Simulation summary

YTiNbIr2 in I-4m2, #119
functional: PBEsol+DMFT
theoretical band gap: 0.0 eV